Calculated properties

At the rev-vdW-DF2//r²SCAN+rVV10 level, bis(ethylcyclopentadienyl)ruthenium adsorbed on a full inhibitor layer of butanoic acid (bound by nPrCOOH + OH* → C4H7O2* + H2O; 0.7 per nm²) on methylated amorphous SiO2 (a model of SiOCH), with 2.8 Si-CH3 and 1.4 OH per nm² (1.45 nm² cell) (remark: not checked against measurements; one patch of a glass that a learned potential made; the slab may have a lower form) shows a molecular adsorption energy (negative if bound) of -0.62 eV. According to rev-vdW-DF2//r²SCAN+rVV10, MoF6 adsorbed on a full inhibitor layer of acetic acid (bound by AcOH + NH2* → C2H3O2* + NH3; 4.3 per nm²) on amorphous Si3N4 with 4.3 NH2 and 4.3 NH per nm² (1.16 nm² cell) (remark: not checked against measurements; one patch of a glass that a learned potential made; the slab has a lower form) has a molecular adsorption energy (negative if bound) of -0.44 eV. At the rev-vdW-DF2//r²SCAN+rVV10 level, tricarbonyl(trimethylenemethane)ruthenium adsorbed on a full inhibitor layer of acetylacetone (enol) (bound by Hacac → C5H7O2* + ½ H2; 2.5 per nm²) on bare Ru(0001) (1.57 nm² cell) (remark: not checked against measurements) shows a molecular adsorption energy (negative if bound) of -0.47 eV. According to RPBE//r²SCAN+rVV10, N,N-dimethylaniline adsorbed on clean W(110) surface (1.13 nm² periodic slab model) (remark: not checked against measurements) has a molecular adsorption energy (negative if bound) of -1.00 eV. At the r²SCAN+rVV10 level, tetrakis(ethylmethylamido)hafnium adsorbed on a full inhibitor layer of acetylacetone (enol) (bound by Hacac + OH* → C5H7O2* + H2O; 3.3 per nm²), less one molecule per cell, on amorphous HfO2 with 6.7 OH per nm² (1.19 nm² cell) (remark: not checked against measurements; crowded by its periodic images; one patch of a glass that a learned potential made) shows a molecular adsorption energy (negative if bound) of -0.97 eV. According to r²SCAN+rVV10, tricarbonyl(trimethylenemethane)ruthenium adsorbed on a full inhibitor layer of butylphosphonic acid (bound by BuPO3H2 → PC4H10O3* + ½ H2; 5.6 per nm²) on bare TiN(100) surface (1.78 nm² periodic slab model) (remark: not checked against measurements; its electronic state is in doubt) has a molecular adsorption energy (negative if bound) of -0.36 eV. According to ωB97M-V//r²SCAN+rVV10, MoO2Cl2 adsorbed on a full inhibitor layer of HCOOH (bound by HCOOH + OH* → CHO2* + H2O; 4.5 per nm²), less one molecule per cell, on amorphous Al2O3 surface with an OH density of 7.2 nm⁻² (1.11 nm² periodic slab model) (remark: not checked against measurements; one patch of a glass that a learned potential made; the slab has a lower form) has a molecular adsorption energy (negative if bound) of -0.88 eV. At the optB88-vdW//r²SCAN+rVV10 level, trichloro(propyl)silane adsorbed on clean Mo(110) surface (1.12 nm² periodic slab model) (remark: not checked against measurements) shows a molecular adsorption energy (negative if bound) of -0.97 eV.